DFT results

r2SCAN+D3(BJ) gives a phosphorus-for-tellurium substitution (site 1 of 4) in In7GaTe4Se4 [Pm] (1 of 8 replaced) a substitution energy of 1.29 eV. MS0 gives a magnesium-for-silicon substitution in orthorhombic platinum silicide (1 of 16 replaced) (remark: doubtful: it includes the strain energy of another functional's geometry) a substitution energy of -1.03 eV. SevenNet-0 (machine-learned potential) gives a gallium-for-platinum substitution in CrPt4PdP [P4/mmm] (1 of 16 replaced) a substitution energy of -0.51 eV. PET-OMat-S (machine-learned potential) gives an iron-for-copper substitution in Y4RuCu2Zn [R-3m] (1 of 8 replaced) a substitution energy of 0.93 eV. LDA predicts that Bi substituting for Sn in CdSnO3 [Pnma] (1 in 8) (remark: doubtful: it includes the strain energy of another functional's geometry) has a substitution energy of 3.00 eV. GGA-PBEsol gives O substituting for F (site 2 of 3) in CaCrF5 [C2/c] (1 in 20) a substitution energy of 1.89 eV. PET-MAD-S 1.6 (machine-learned potential) gives a gallium-for-germanium substitution (site 1 of 3) in Ba2MgAu3Ge4 [P-4m2] (1 of 16 replaced) a substitution energy of -0.37 eV. r²SCAN predicts that Ru substituting for Fe (next to 3 Fe and 5 Si) in Fe11Si5 [Pm-3m] (1 in 22) (remark: doubtful) has a substitution energy of -0.79 eV. rev-vdW-DF2 gives a tellurium-for-selenium substitution (site 2 of 2) in InGa5Se2S4 [Cm] (1 of 6 replaced) (remark: doubtful: it includes the strain energy of another functional's geometry) a substitution energy of 0.65 eV. vdW-DF2 predicts that a titanium-for-hafnium substitution in HfPd3 [Pm-3m] (1 of 8 replaced) (remark: doubtful: it includes the strain energy of another functional's geometry) has a substitution energy of 0.58 eV. r2SCAN+D4 gives an antimony-for-selenium substitution in Ga2Se2Te [I4_1md] (1 of 12 replaced) (remark: doubtful: it includes the strain energy of another functional's geometry) a substitution energy of 2.01 eV. MACE-MPA-0+D3(BJ) (machine-learned potential) gives an indium-for-gallium substitution (4-fold site) in Ga2Al4N3P3 [P3m1] (1 of 8 replaced) a substitution energy of 1.37 eV. PET-MAD-S 1.6 (machine-learned potential) gives Mo substituting for Zr (15-fold site) in MgZr3N [Cmcm] (1 in 18) a substitution energy of 1.48 eV. GGA-PBEsol gives an indium-for-strontium substitution in rock-salt strontium oxide (1 of 16 replaced) a substitution energy of 4.07 eV. GGA-PBEsol gives a rhodium-for-aluminum substitution in chalcopyrite silver aluminum telluride (1 of 8 replaced) (remark: doubtful: the cell isn't fully relaxed) a substitution energy of 2.13 eV. vdW-DF-cx gives a germanium-for-silicon substitution in pyrite-type SiN2 (1 of 8 replaced) (remark: doubtful: it includes the strain energy of another functional's geometry) a substitution energy of 2.87 eV.